Computed values

rev-vdW-DF2 gives Mg1 Pb1 Sn2 Te4 (No. 10) a formation enthalpy of -0.44 eV atom⁻¹. LDA predicts that Au2Al (P63/mmc) has a formation enthalpy of -0.28 eV atom⁻¹. As measured, Au2Al (γ) has a formation enthalpy of -104.7 kJ/mol. LDA gives Hg3 Mg4 Se7 (No. 146) (remark: doubtful: it includes the strain energy of another functional's geometry) a formation enthalpy of -0.77 eV atom⁻¹. r²SCAN predicts that Ba1 La1 Te2 (No. 166) has a formation enthalpy of -1.95 eV atom⁻¹. r²SCAN predicts that Nb3 S7 Se1 Sn1 (No. 156) (remark: doubtful: it includes the strain energy of another functional's geometry) has a formation enthalpy of -0.91 eV atom⁻¹. PET-MAD-S 1.6 (machine-learned potential) predicts that ordered Cs₀.₅Rb₀.₅MgSb (No. 99) has a formation enthalpy of -0.75 eV atom⁻¹. AM05 predicts that Zr2ZnAl (I4/mmm) has a formation enthalpy of -0.36 eV atom⁻¹. HSE06 predicts that Cu1 Ir1 Ru1 Ti1 (No. 47) (remark: doubtful: it includes the strain energy of another functional's geometry) has a formation enthalpy of -0.39 eV atom⁻¹. HSE06 gives La3 O1 P2 (No. 71) a formation enthalpy of -2.07 eV atom⁻¹. OFR2 predicts that Al1 Sc1 Zr1 (No. 107) has a formation enthalpy of -0.32 eV atom⁻¹. MACE-MPA-0 (machine-learned potential) predicts that YRhAu2 (I4/mmm) has a formation enthalpy of -0.65 eV atom⁻¹. AM05 gives Nb1 Pt1 (No. 123) a formation enthalpy of -0.65 eV atom⁻¹. r²SCAN predicts that ordered ZnS₀.₂Se₀.₆Te₀.₂ (No. 160) has a formation enthalpy of -0.79 eV atom⁻¹. r²SCAN gives LaAg3In2 (Cmmm) a formation enthalpy of -0.34 eV atom⁻¹. optB88-vdW predicts that H2 Te1 Ti1 (No. 166) has a formation enthalpy of -0.42 eV atom⁻¹. r²SCAN gives AgSbO2 (C2/c) a formation enthalpy of -0.93 eV atom⁻¹. PET-OMat-S (machine-learned potential) predicts that Ir3 Ni2 Pd1 Sc6 (No. 65) has a formation enthalpy of -0.83 eV atom⁻¹. vdW-DF-cx gives K3AuC4N4 (R3c) a formation enthalpy of -0.24 eV atom⁻¹. r2SCAN+SOC gives Cd1 Pb3 S2 Se2 (No. 160) a formation enthalpy of -0.59 eV atom⁻¹. LAK gives Au1 Sn1 Sr1 Zn2 (No. 107) (remark: doubtful: it includes the strain energy of another functional's geometry) a formation enthalpy of -0.41 eV atom⁻¹. r²SCAN gives In2 N1 Sc2 (No. 166) a formation enthalpy of -1.06 eV atom⁻¹. PET-MAD-S 1.6 (machine-learned potential) gives Sc2ZrN2 (R-3m) a formation enthalpy of -1.68 eV atom⁻¹. PET-MAD-S 1.6 (machine-learned potential) gives Zn4SSeTe2 (I-42m) a formation enthalpy of -0.73 eV atom⁻¹. rSCAN gives HfSn2S2Se4 (P3m1) (remark: doubtful: it includes the strain energy of another functional's geometry) a formation enthalpy of -0.81 eV atom⁻¹.